Computed values

| Compound | Space group | Case | Functional | Remark | Highest zone-center phonon frequency [cm-1] |
|---|---|---|---|---|---|
| ordered PtSe₁.₅Te₀.₅ | P3m1 | +2% uniaxial strain along [1-100], other dimensions held | rVV10 | without LO-TO splitting | 197 |
| AuBO2 | Fmmm | - | MACE-MPA-0 (machine-learned potential) | without LO-TO splitting | 1066 |
| BaSeSO₆ | R3 | -0.8% biaxial strain in the (0001) plane | PET-OMAD-S+D3(BJ) (machine-learned potential) | without LO-TO splitting | 1223 |
| CdB2PbO6 | R-3 | +1.2% biaxial strain in the (10-10) plane | r2SCAN meta-GGA | without LO-TO splitting | 1219 |
| Ba₃Sn₂S₇ | I4/mmm | - | PET-OMat-S (machine-learned potential) | without LO-TO splitting | 329 |
| Ir₂RhAl₃ | Cmmm | -1% biaxial strain in the (001) plane | MACE-MPA-0 (machine-learned potential) | without LO-TO splitting | 340 |
| KLi₂F₃ | Immm | - | AM05 | without LO-TO splitting | 477 |
| Fe₆ZnSi | P4/mmm | on the lattice of Fe6SnSi | r2SCAN meta-GGA | doubtful: it relaxed to a cell whose proportions differ from the given one's by over 8%; without LO-TO splitting | 308 |
| WZrS₂Se₂ | P3m1 | -0.8% biaxial strain in the (0001) plane | r²SCAN+rVV10 | without LO-TO splitting | 394 |
| B₂Al₄N₅P | P3m1 | - | PET-OMat-S (machine-learned potential) | without LO-TO splitting | 1096 |
| ordered Ta₀.₇₅Nb₀.₂₅S₂ | R3̄m | on the lattice of Ta3NbSe8 | r²SCAN+D3(BJ) | without LO-TO splitting | 358 |
| MgTe₂ | Pnnm | - | r2SCAN meta-GGA | without LO-TO splitting | 223 |